First-principles data

GGA-PBEsol predicts that Sr2RuCuZn6 (space group C2/m) (+2% biaxial strain in the (001) plane) has an electronic density of states near the Fermi level (within about 0.2 eV) of 0.495 states/eV per atom, a strain energy of 3.717 meV atom⁻¹ and a direction-averaged in-plane stress σip (positive for tension) of 1.437 GPa.